Task: estimate the HSE06 result for cubic GaNiMn2.
Answer: density of states within about 0.2 eV of the Fermi level 0.121 states/eV per atom, spin polarisation near the Fermi level 93.25 % and largest spin moment on one atom 4.285 μB

Q: What does r2SCAN give for GaBP2 (space group P3m1)?
A: The formation energy is -0.23 eV per atom.

Q: What does HSE06 give for Ga2CuLaCd (space group I-4m2)?
A: The computed band gap is 0.00 eV.

Q: What does optPBE-vdW give for LiMgBO3 (space group P-1)?
A: The electron effective mass is 0.54 electron masses.